DFT results

crystal	symmetry	theory	result
La6Sn2Ge	Amm2	r2SCAN	5p orbital population per Sn atom (occupied states) 2.9; Sn 5p-band center vs. E_F (occupied states) -1.60 eV; 4s orbital population per Ge atom (occupied states) 1.3; Ge 4s-band center vs. E_F (occupied states) -7.96 eV; 4p orbital population per Ge atom (occupied states) 2.9; Ge 4p-band center vs. E_F (occupied states) -1.87 eV
SnAgY	P6₃mc, no. 186	r2SCAN	4d orbital population per Y atom (occupied states) 2.1; Y 4d-band center vs. E_F (occupied states) -2.55 eV; 4d orbital population per Ag atom (occupied states) 9.7; Ag 4d-band center vs. E_F (occupied states) -5.60 eV; 5s orbital population per Sn atom (occupied states) 1.4; Sn 5s-band center vs. E_F (occupied states) -8.03 eV
Bi₂RhBa₆	P2₁/c, no. 14	r²SCAN+rVV10	6p orbital population per Bi atom (occupied states) 4.9; Bi 6p-band center vs. E_F (occupied states) -1.97 eV
SnAu₆Sb	I4/mmm, no. 139	r2SCAN	5s orbital population per Sb atom (occupied states) 1.9; Sb 5s-band center vs. E_F (occupied states) -9.43 eV; 5p orbital population per Sb atom (occupied states) 3.3; Sb 5p-band center vs. E_F (occupied states) -4.36 eV
Ni5Pt6Al	C2/m	r2SCAN	3d orbital population per Ni atom (occupied states) 8.7; Ni 3d-band center vs. E_F (occupied states) -2.04 eV; 5d orbital population per Pt atom (occupied states) 9.0; Pt 5d-band center vs. E_F (occupied states) -3.76 eV; 3p orbital population per Al atom (occupied states) 2.4; Al 3p-band center vs. E_F (occupied states) -4.87 eV
In₁₂AgSr₂	P4/nbm, no. 125	r2SCAN	4d orbital population per Ag atom (occupied states) 9.7; Ag 4d-band center vs. E_F (occupied states) -5.62 eV; 5s orbital population per In atom (occupied states) 1.2; In 5s-band center vs. E_F (occupied states) -5.50 eV; 5p orbital population per In atom (occupied states) 2.1; In 5p-band center vs. E_F (occupied states) -2.93 eV
WPb₂CaO₆	P2₁/c, no. 14	r2SCAN	6s orbital population per Pb atom (occupied states) 1.9; centre of gravity of the occupied Pb 6s states with respect to the top of the valence band -5.86 eV; 6p orbital population per Pb atom (occupied states) 0.9; centre of gravity of the occupied Pb 6p states with respect to the top of the valence band -3.34 eV; 5d orbital population per W atom (occupied states) 3.0; centre of gravity of the occupied W 5d states with respect to the top of the valence band -4.56 eV
GaHf₄PN₂	P-6m2, no. 187	r2SCAN	5d orbital population per Hf atom (occupied states) 2.8; Hf 5d-band center vs. E_F (occupied states) -3.55 eV; 4s orbital population per Ga atom (occupied states) 1.2; Ga 4s-band center vs. E_F (occupied states) -6.60 eV; 4p orbital population per Ga atom (occupied states) 2.2; Ga 4p-band center vs. E_F (occupied states) -2.81 eV
CaTi2IrO8	Cmmm	r2SCAN	3d orbital population per Ti atom (occupied states) 1.9; centre of gravity of the occupied Ti 3d states with respect to the top of the valence band -3.93 eV; 5d orbital population per Ir atom (occupied states) 6.1; centre of gravity of the occupied Ir 5d states with respect to the top of the valence band -5.24 eV; 2p orbital population per O atom (occupied states) 4.9; centre of gravity of the occupied O 2p states with respect to the top of the valence band -3.36 eV
In₉Ir₃Ca₂	Cmcm, no. 63	r2SCAN	5d orbital population per Ir atom (occupied states) 8.2; Ir 5d-band center vs. E_F (occupied states) -2.42 eV; 5s orbital population per In atom (occupied states) 1.1; In 5s-band center vs. E_F (occupied states) -5.87 eV; 5p orbital population per In atom (occupied states) 2.2; In 5p-band center vs. E_F (occupied states) -3.36 eV
Ba₂NpO₁₀P₂	C2/m, no. 12	r²SCAN+U	5p orbital population per Ba atom (occupied states) 6.0; centre of gravity of the occupied Ba 5p states with respect to the top of the valence band -10.18 eV; 6d orbital population per Np atom (occupied states) 1.7; centre of gravity of the occupied Np 6d states with respect to the top of the valence band -3.61 eV; 5f orbital population per Np atom (occupied states) 3.7; centre of gravity of the occupied Np 5f states with respect to the top of the valence band -1.43 eV
Sr2La2MgRu3O12	P1	r2SCAN	5d orbital population per La atom (occupied states) 1.2; La 5d-band center vs. E_F (occupied states) -4.66 eV; 4f orbital population per La atom (occupied states) 0.2; La 4f-band center vs. E_F (occupied states) -3.55 eV; 4d orbital population per Ru atom (occupied states) 5.9; Ru 4d-band center vs. E_F (occupied states) -4.13 eV